Calculated properties

[HSEsol] LaYCu2O6 (R32) (remark: doubtful: the cell and its end members may not have kept one structure): energy of mixing from LaCuO3 and YCuO3 in the R-3c structure = 12.05 meV/atom